{"formula": "YScInN3", "sg": "I4mm", "case": "under biaxial strain of -2% in the (100) plane", "xc": "SCAN", "energy relative to the unstrained structure [meV per atom]": 15.11, "direction-averaged in-plane stress σip (positive for tension) [GPa]": -8.840}
{"formula": "Zr3CN2", "sg": "C2/m", "case": "sheared by +5.4% between the [001] and [010] axes", "xc": "r2SCAN+D3(BJ)", "D(E) averaged from about 0.4 eV below to about 0.4 eV above EF [states/eV per atom]": 0.277}
{"formula": "LiMgAs", "sg": "Pnma", "xc": "DFT (PBEsol)", "average volume per atom [Å3/atom]": 19.6}
{"formula": "Ge2Y2Te5", "sg": "P-3m1", "case": "under biaxial strain of +3% in the (0001) plane", "xc": "rev-vdW-DF2", "average volume per atom [Å3/atom]": 32.0}